Computed values

Rb2O2 (space group Immm, no. 71), start: HSE06 | G0W0 from HSE06 | least direct gap by G0W0 from HSE06 5.10 eV | excess of the least direct gap over the band gap by G0W0 from HSE06 0.07 eV